The etch step H(g) → H (on the site's own C), with the surface's Si-C (the named bond) parted, which frees CH4 (the first reaction of H• near the C-Si back bond of (*Si)CH3; once the site has reacted with 2 H2) on (000-1) face of 4H-SiC with one hydrogen atom bonded to every surface carbon atom (in-plane cell area of 0.98 nm²) was studied in rev-vdW-DF2//r2SCAN+rVV10 (remark: not checked against measurements; on the hexagonally stacked one of this polytype's two terraces), where its adsorption energy before reaction (negative if bound) equals -0.10 eV and its reaction energy (from the separated reactants to the product) equals -2.85 eV.
Within r2SCAN+rVV10//rev-vdW-DF2, the reaction Al(N(CH3)2)(acac)* → Al(N(CH3)2)* + acac* on Al/Ru-terminated RuAl(110) (acac: acetylacetonate) (remark: the same calculation in rev-vdW-DF2 missed its lab check; DFT didn't follow the whole path; the slab's lower magnetic state isn't used) is found to have an activation barrier from the adsorbed reactant of 1.13 eV.
Within TASK on r2SCAN geometries, Se-doped InN (P63mc, 2.78% of N sites substituted, 8.9×10²⁰ cm⁻³) (regularly spaced neutral dopants, constrained to the pristine r2SCAN cell, no SO coupling) (remark: the same calculation in HSE06 missed its lab check) is found to have a Fermi level above the valence band edge of 2.108 eV, a rise of the absorption edge of 1.686 eV, an optical effective mass of the electrons of 0.391 m_e and a unscreened plasma energy of 1.77 eV.
The N_O–Hf_Y complex in cubic Y2O3 (charge -1, spin 1/2, on the Y site with 6 O at a mean 2.28 Å, about C1 symmetry, nucleus: Y with 6 O at 2.28 to 2.36 Å, with the most spin) was studied in r2SCAN on HSE06 geometries (remark: hardly checked against measurements for such a metal; the orbital term is left out, and may be large; the isotropic part lacks core polarization), where its isotropic ⁸⁹Y hyperfine coupling a equals -43.8 MHz and its axial ⁸⁹Y hyperfine coupling b (A∥ = a + 2b) equals -2.06 MHz.
A C atom (bonded to H and 2 C, and to Ir of the surface; C-C 1.48 to 1.51 Å, C-surface Ir 2.10 Å; one of 2 alike) of intact adsorbed (1,3-cyclohexadiene)(methylcyclopentadienyl)iridium on pristine iridium (111) substrate (adsorbed at a surface density of 0.98 × 10¹⁴ per cm²) was studied in r2SCAN+rVV10 (remark: partly dissociated, with a bond stretched by over 18%), where its bond length C-H equals 1.09 Å and its height above the adsorbate-free surface's top heavy atom equals 2.1 Å.
An O atom (bonded to 3 Ga; 2.97 Å from the defect) at an O vacancy (charge +2; the missing O was bonded to 3 Ga; nearest metals Ga at 2.3 Å, Ga at 2.3 Å, Ga at 2.5 Å, Ga at 3.1 Å and Ga at 3.1 Å) in non-crystalline Ga2O3 was studied in HSE06 on r2SCAN geometries (remark: such values missed their lab check; a learned potential made the glass), where its quadrupole coupling C_Q of ¹⁷O equals 6.05 MHz.
Au on In's site in zinc-blende InSb in F-43m was studied in r2SCAN+rVV10 with HSE06 band edges (remark: a charge may not be stable; this method missed its lab check), where its lowest stable charge equals -2 e.
A Ga atom (bonded to 5 O; 3.05 Å from the defect) at interstitial H (charge +1; as a hydroxyl; nearest metals Ga at 2.4 Å, In at 2.6 Å, Ga at 2.7 Å, Ga at 3.1 Å and Ga at 3.2 Å) in amorphous indium gallium zinc oxide with an atomic ratio of In:Ga:Zn = 3:2:1 was studied in LAK on r2SCAN geometries (remark: such values missed their lab check; a learned potential made the glass; includes a lasting rearrangement of the glass; the sign means little, as η is near 1), where its quadrupole coupling C_Q of ⁷¹Ga equals -16.4 MHz.